Re on Sb's site in orthorhombic Sb2Se3 (Pnma) (on the 4c site with 5 Se neighbours at a mean 2.84 Å) was studied in r2SCAN+rVV10 (remark: this charge state isn't settled), where its nearest-neighbor Re-Se distance (charge state +4) equals 2.26 Å, its displacement of Re from the lattice site in charge state +4 equals 0.74 Å, its nearest-neighbor Re-Se distance (charge state +3) equals 2.26 Å, its displacement of Re from the lattice site in charge state +3 equals 0.80 Å, its nearest-neighbor Re-Se distance (charge state +1) equals 2.37 Å and its displacement of Re from the lattice site in charge state +1 equals 0.43 Å.